Calculated properties

With PBE+D3(BJ), we obtain for Bi on the Si site (8-fold site) in LaMg$_{4}$Si$_{3}$ in P4/mmm (1 of 12 replaced) a DOS within ~0.4 eV of E$_{F}$ of 0.299 states/eV per atom.
With DFT (PBEsol), we obtain for O on the P site in Na$_{2}$Mn$_{2}$PAs in P4mm (1 of 4 replaced) a DOS within ~0.4 eV of E$_{F}$ of 0.564 states/eV per atom, a spin polarisation near the Fermi level of -8.56 %, a total magnetization of the cell of 13.6 μB and a maximum site-projected spin moment of 1.827 μB.
With rev-vdW-DF2, we obtain for TaSn$_{3}$Se$_{8}$ in C2/m (remark: doubtful) a DOS within ~0.4 eV of E$_{F}$ of 0.330 states/eV per atom.
With DFT (PBEsol), we obtain for a neutral Al monovacancy (site 1 of 3) in D023 ZrAl$_{3}$ (40-atom supercell) a DOS within ~0.4 eV of E$_{F}$ of 0.325 states/eV per atom.
Calculations on B2 NiAl with DFT (LDA) yield a DOS within ~0.4 eV of E$_{F}$ of 0.420 states/eV per atom.
Calculations on Bi on the Te site in HfTe$_{2}$ in P-3m1 (-2% biaxial strain in the (0001) plane, 1/18 doping) with DFT (LDA) yield a DOS within ~0.4 eV of E$_{F}$ of 0.364 states/eV per atom.
With r²SCAN+rVV10, we obtain for Ag substituting for Sr in Sr2Sc2CAs2 in P-6m2 (1 in 8) a DOS within ~0.4 eV of E$_{F}$ of 0.271 states/eV per atom.
With rev-vdW-DF2, we obtain for Zn on the Pt site in Ru$_{3}$Pt in Pmm2 (x_Zn = 25%) a DOS within ~0.4 eV of E$_{F}$ of 1.034 states/eV per atom.
With DFT (PBEsol), we obtain for Ta in Im-3m a DOS within ~0.4 eV of E$_{F}$ of 1.247 states/eV per atom.
With DFT (PBEsol), we obtain for Zr substituting for Hf in HfMo2 in Fd-3m (1 in 8) a DOS within ~0.4 eV of E$_{F}$ of 0.576 states/eV per atom.
Calculations on Mg$_{3}$Li$_{2}$Au in P-3m1 with DFT (PBE) yield a DOS within ~0.4 eV of E$_{F}$ of 0.340 states/eV per atom.
With DFT (PBEsol), we obtain for La on the Ba site in BaAu$_{5}$ in P6/mmm (1 of 6 replaced) (remark: doubtful) a DOS within ~0.4 eV of E$_{F}$ of 0.389 states/eV per atom.